Simulation summary

periodic (101) heterostructure of rutile-structured TiO2 and GeO2, 1:1 cation layers per repeat, no external stress; HSE06 on r2SCAN+rVV10 geometries (remark: not checked against measurements); E − [0.5 E(rutile TiO2) + 0.5 E(rutile GeO2)]: 117.2 meV per formula unit